amorphous SiO2 with 4.1 Si-CH3 per nm², reaction Hf(MeCp)2Me(OMe) → Hf(MeCp)2(OMe)* + Me* (opening one of the surface's Si-O bonds; Hf(MeCp)2Me(OMe) = methoxo(methyl)bis(methylcyclopentadienyl)hafnium), 1.45 nm² cell
functional: HSE06-D3(BJ)//r²SCAN+rVV10
remark: not checked against measurements; may include the release of crowding strain; one patch of a glass that a learned potential made; the slab may have a lower form
reaction energy (from the separated reactants to the adsorbed products, with the surface annealed): -1.08 eV

W (110), bare, reaction SiH3(NSi2H6) → SiH2(NSi2H6)* + H*, 1.13 nm² supercell
functional: RPBE//r²SCAN+rVV10
remark: not checked against measurements
reaction energy (from the separated reactants to the adsorbed products): -4.80 eV

amorphous TiO2 surface with an OH density of 4.1 nm⁻², reaction C4H10O3P* + H2O → BuPO3H2 + OH* at a full inhibitor layer of butylphosphonic acid (bound by BuPO3H2 + OH* → PC4H10O3* + H2O; 3.4 per nm²), 1.46 nm² supercell
functional: HSE06-D3(BJ)//r²SCAN+rVV10
remark: r2SCAN+rVV10 missed its lab check on layers' densities and losses; one patch of a glass that a learned potential made
reaction energy (from the separated reactants to the adsorbed products): 1.17 eV
reaction energy (from the separated reactants to the separated products): 1.74 eV
desorption energy of the gaseous product: 0.57 eV

bare Mo(110), reaction MoO2Cl2 → MoO2Cl* + Cl* at a full inhibitor layer of methoxytrimethylsilane (bound by SiMe3(OMe) → SiC4H11O* + ½ H2; 2.6 per nm²), less one molecule per cell,, 1.54 nm² cell
functional: rev-vdW-DF2//r²SCAN+rVV10
remark: not checked against measurements
reaction energy (from the separated reactants to the adsorbed products): -4.99 eV

the reaction RuCl4* + Si(CH3)3* → RuCl3* + SiCl(CH3)3* on Ru(0001)
functional: optB88-vdW//rev-vdW-DF2
remark: this method puts whole depositions too far uphill
reaction energy (each species adsorbed separately): 0.94 eV

clean Si(001)-(2×1) apart from the reaction site, reaction Cl* + H* → HCl(g) (recombinative desorption) at neighbouring atoms of two dimers in one row (Si-Cl and Ge-H), 2.36 nm² surface cell
functional: HSE06-D3(BJ)//r²SCAN+rVV10
remark: not checked against measurements; the reference surface relaxed to a lower form
reaction energy (to the separated products): 2.24 eV

elementary step CHCHCHCHCCH* → CHCHCHCCH* + CH* on θ-CuAl2(001) with Al termination
functional: optB88-vdW//rev-vdW-DF2
remark: not checked against measurements
reaction energy (each species adsorbed separately): -0.07 eV

CH3OH* dissociation into CH3* and OH* on the Al/Rh-terminated RhAl(110) surface
functional: optB88-vdW//rev-vdW-DF2
remark: not checked against measurements
reaction energy (each species adsorbed separately): -0.58 eV

tetragonal SrTiO3(001) (clean, SrO-terminated), etch step CHF3(g) → CHF2 (on 1 O and 2 Sr) + F (on 4 Sr and 1 Ti) (CHF3 breaking its C-F bond), 1.21 nm² surface cell
functional: rev-vdW-DF2//r²SCAN+rVV10
remark: not checked against measurements
reaction energy (from the separated reactants to the product): -3.04 eV

amorphous Si2N2O with 1.7 NH2, 3.4 OH and 3.4 NH per nm², reaction NH2* + aniline → NHPh* + NH3 (surface group's replacement), 1.18 nm² supercell
functional: r²SCAN+rVV10
remark: not checked against measurements; its edge-sharing tetrahedra may be unusually reactive; one patch of a glass that a learned potential made
reaction energy (from the separated reactants to the separated products): -0.24 eV
reaction energy (from the separated reactants to the adsorbed products, before desorption): -0.65 eV
desorption energy of the gaseous product: 0.41 eV

the reaction SiH2SiH2* → 2 SiH2* on Si-terminated TaSi2(10-12)
functional: r²SCAN+rVV10//rev-vdW-DF2
remark: not checked against measurements; an adsorbate has partly split
reaction energy (each species adsorbed separately): -0.20 eV

the reaction NiI2* → NiI* + I* on Si-terminated NiSi2(111)
functional: optB88-vdW//rev-vdW-DF2
remark: this method puts whole depositions too far uphill
reaction energy (each species adsorbed separately): -0.36 eV

HCOO(a) → CO2(a) + H(a) on the Cu(111) facet
functional: RPBE//rev-vdW-DF2
remark: not checked against measurements
reaction energy (each species adsorbed separately): -0.15 eV

reaction Ti(CH3CH(CH3)O)2* + H* → Ti(CH3CH(CH3)O)* + CH3CH(CH3)OH* on Si-terminated C54-TiSi2(111)
functional: RPBE//rev-vdW-DF2
remark: this method puts whole depositions too far uphill
reaction energy (each species adsorbed separately): 0.46 eV

*CH3CCHC → *CH2CCHC + *H on the Co/Si-terminated CoSi(100) facet
functional: rev-vdW-DF2
remark: not checked against measurements
reaction energy (each species adsorbed separately): 0.48 eV

CH3N(C)CHCH2N(CH2)CH2* dissociation into CH3N(C)CHCH2* and CH2NCH2* on the Al/Co-terminated CoAl(110) surface
functional: optB88-vdW//rev-vdW-DF2
remark: not checked against measurements
reaction energy (each species adsorbed separately): -0.64 eV

F-terminated Si(100)-(2×1) (one F per dimer atom), etch step (*Si)CF3 + HF(g) → *SiF + CHF3(g) (HF breaking the last C-Si back bond; once the site has reacted with 2 F2; C in place of the reacting Si atom), 1.18 nm² surface cell
functional: r²SCAN+rVV10
remark: not checked against measurements; may include the relief of strain in an etched pit
reaction energy (from the separated reactants to the separated products): -1.39 eV
reaction energy (from the separated reactants to the adsorbed products, before desorption): -1.76 eV
desorption energy of the gaseous product: 0.37 eV

AlN(0001) with 0.75 ML NH2 + 0.25 ML NH3 on the surface Al atoms, reaction N-H* + Ru(EtCp)(NC4H4) → N-Ru(EtCp)* + pyrrole (Ru(EtCp)(NC4H4) = (ethylcyclopentadienyl)(pyrrolyl)ruthenium), 1.00 nm² supercell
functional: optB88-vdW//r²SCAN+rVV10
remark: not checked against measurements; the polar slab has an unscreened field
reaction energy (from the separated reactants to the separated products, with the surface annealed): 0.67 eV

SiH2Cl_ad → SiH2_ad + Cl_ad on IrSi (011) (Si-terminated, axes b < a < c)
functional: rev-vdW-DF2
remark: not checked against measurements
reaction energy (each species adsorbed separately): -0.28 eV

the reaction MoO(NH)Cl* → MoO(HCl)N* on Mo/N-terminated β-Mo2N(001)
functional: RPBE//rev-vdW-DF2
remark: this method puts whole depositions too far uphill
reaction energy (each species adsorbed separately): 1.97 eV

the reaction CCHCHCO* → CHCHC* + CO* on Ir(211)
functional: optB88-vdW//rev-vdW-DF2
remark: not checked against measurements
reaction energy (each species adsorbed separately): -1.18 eV

reaction SiF* → F* + Si* on Si-terminated hexagonal MoSi2(10-11)
functional: RPBE//rev-vdW-DF2
remark: not checked against measurements
reaction energy (each species adsorbed separately): 0.12 eV

amorphous HfO2 surface with an OH density of 6.7 nm⁻², reaction [C4H9S]* + Hf(NMe2)4 → NMe2* + [C4H9S]Hf(NMe2)3 (Hf(NMe2)4 = tetrakis(dimethylamido)hafnium) at a full inhibitor layer of butanethiol (bound by BuSH + OH* → C4H9S* + H2O; 3.3 per nm²), less one molecule per cell,, 1.19 nm² supercell
functional: ωB97M-V//r²SCAN+rVV10
remark: not checked against measurements; one patch of a glass that a learned potential made; other bonds change too
reaction energy (from the separated reactants to the separated products): 0.49 eV

the reaction CHNH2* → NH2* + CH* on Al-terminated Al3Ti(110)
functional: optB88-vdW//rev-vdW-DF2
remark: not checked against measurements
reaction energy (each species adsorbed separately): -1.28 eV

CHOH(ads) → CH(ads) + OH(ads) on RuAl(100) with Al termination
functional: r²SCAN+rVV10//rev-vdW-DF2
remark: not checked against measurements
reaction energy (each species adsorbed separately): -1.32 eV

elementary step RuH(PF3)* → Ru(PF3)* + H* on the Ru/Si-terminated (110) surface of RuSi in the CsCl structure type
functional: RPBE//rev-vdW-DF2
remark: this method puts whole depositions too far uphill
reaction energy (each species adsorbed separately): 0.47 eV

CHC* + O* → C2* + OH* on Rh(111)
functional: RPBE//rev-vdW-DF2
remark: not checked against measurements
reaction energy (each species adsorbed separately): 0.89 eV

clean TiN(100), reaction [C2H3O2]* + MoO2Cl2 → Cl* + [C2H3O2]MoO2Cl* at a full inhibitor layer of acetic acid (bound by AcOH → C2H3O2* + ½ H2; 5.6 per nm²), 1.78 nm² supercell
functional: optB88-vdW//r²SCAN+rVV10
remark: not checked against measurements; in the adsorbed product the ligand only bridges to the surface
reaction energy (from the separated reactants to the adsorbed products): -0.05 eV

surface reaction CHCC_ads → CH_ads + C2_ads over Co(0001)
functional: RPBE//rev-vdW-DF2
remark: not checked against measurements
reaction energy (each species adsorbed separately): 0.17 eV

the reaction CH3NH2* → CH2NH2* + H* on Si-terminated TiSi(210) (axes b < c < a)
functional: optB88-vdW//rev-vdW-DF2
remark: not checked against measurements
reaction energy (each species adsorbed separately): 0.68 eV

the reaction SiCl* + H* → HCl* + Si* on Si-terminated CoSi2(111)
functional: optB88-vdW//rev-vdW-DF2
remark: not checked against measurements
reaction energy (each species adsorbed separately): 1.26 eV

the reaction CCCHCHCC* → CCHCHCC* + C* on Al/Ni-terminated NiAl(110)
functional: RPBE//rev-vdW-DF2
remark: not checked against measurements
reaction energy (each species adsorbed separately): 0.55 eV